First-principles data

compound & space group & case & theory & remark & result \\
\hline
Ir(CH$_2$CHCH$_2$)(CO)$_3$* dissociation to Ir(CH$_2$CCH$_2$)(CO)$_3$* + H* on O/Ir(111) with 7.4 O atoms/nm² & - & 1.61 nm² cell & RPBE//rev-vdW-DF2 & a ligand is bound by another atom than usual; an adsorbed state may be short-lived; the barrier may be far too high, as the path may not begin at the reactant's lowest pose & barrier height from the adsorbed reactant to the transition state 1.00 eV \\
Si & Fd$\bar{3}$m & Be_Si at the 60° perfect dislocation, Burgers vector 1/2⟨110⟩, line along ⟨110⟩, glide plane (111), core structure: glide set, with a 5/7 ring and its core atoms paired along the line, one defect per 15.4 Å of line & r2SCAN meta-GGA & this method missed its lab check & segregation energy to the dislocation for charge state 0, sign chosen so that positive means attraction 1.26 eV; segregation energy to the dislocation for charge state -2, sign chosen so that positive means attraction 0.47 eV \\